DFT results

| compound | space group | system | functional | remark | result |
|---|---|---|---|---|---|
| wurtzite gallium mononitride | - | pair made of a Li substitutional on Ga and H at an interstitial site, in its lowest form at each charge | HSE06 hybrid DFT | not checked against measurements | (-1/0) acceptor level above the valence band 0.59 eV; pressure coefficient of the (0/-1) transition level relative to the valence band maximum -7 meV/GPa; pressure coefficient of the energy separation from the (0/-1) level up to the CBM 46 meV/GPa |
| ordered Ga0.875Al0.125As | F-43m | Co substitutional on Al, an ordered alloy | HSE06 hybrid DFT | spin-orbit coupling matters here, and is left out; may be too deep; less sure for a partly filled d or f shell; this method missed its lab check | (-1/0) acceptor level above the valence band 0.18 eV; (-1/0) acceptor level below the conduction band 1.30 eV |
| single Ag impurity atom in amorphous BN with sp² bonding | - | mean over cells' lowest sites | PBEsol on r²SCAN geometries | not checked against measurements; the glass is a bond-switching model; the guest binds to a flaw of the glass in some cells; charge or spin leaves the guest in some cells; a charge between them is left out, as it didn't stay on the guest | (-1/+1) transition level above the valence band 1.46 eV |
| zinc-blende GaP | F-43m | Zn on Ga's site next to interstitial H, in its lowest form at each charge | HSE06 hybrid DFT | the pair may not be bound; not checked against measurements | (-2/0) transition level above the valence band 1.98 eV; pressure coefficient of the (0/-2) transition level relative to the valence band maximum -19 meV/GPa; pressure coefficient of the energy separation from the (0/-2) level up to the CBM 0 meV/GPa |